Within PET-OMat-S (machine-learned potential), a (100)-oriented surface of WVO4 in #65 (6.6 Å slab) is found to have a surface energy γ of 1.50 J/m^2.

Within AM05, a (10-10)-oriented surface of B8 MgTe (14.7 Å slab) is found to have a surface energy γ of 0.51 J/m^2.

A (010)-oriented surface of TiTaWMo in #35 (9.1 Å slab) was studied in DFT-PBE (remark: doubtful: it includes the strain energy of another functional's geometry), where its surface energy γ equals 2.56 J/m^2.

A (11-20)-oriented surface of Pb5SeTe4 in #166 (6.8 Å slab) was studied in DFT-PBEsol, where its surface energy γ equals 0.51 J/m^2.

Within LDA (VWN), a (001)-oriented surface of rock salt TiN in #225 (10.6 Å slab) (remark: doubtful: it includes the strain energy of another functional's geometry) is found to have a surface energy γ of 1.77 J/m^2.

A (110)-oriented surface of PdNiGe2 in #25 (7.3 Å slab) was studied in DFT-PBE, where its surface energy γ equals 0.66 J/m^2.

Within SCAN, the (10-10) surface of wurtzite AlN in P63mc (10.8 Å film) (remark: doubtful: it includes the strain energy of another functional's geometry) is found to have a surface energy γ of 2.37 J/m^2.

A (001)-oriented surface of HfTa2Si6 in #21 (19.9 Å slab) was studied in DFT-PBEsol, where its surface energy γ equals 2.60 J/m^2.

Within DFT-r2SCAN, a (11-20)-oriented surface of AgAlS2 in #156 (12.2 Å slab) (remark: doubtful: it includes the strain energy of another functional's geometry) is found to have a surface energy γ of 0.41 J/m^2.

The (100) surface of In2AlNAs2 in Imm2 (7.7 Å film) was studied in SevenNet-0 (machine-learned potential), where its surface energy γ equals 0.29 J/m^2.

A (100)-oriented surface of Ta2W in #69 (6.4 Å slab) was studied in EAM (force field), where its surface energy γ equals 2.53 J/m^2.

Within SevenNet-0+D3(BJ) (machine-learned potential), a (11-20)-oriented surface of ZnTlGaO4 in #160 (6.8 Å slab) is found to have a surface energy γ of 0.99 J/m^2.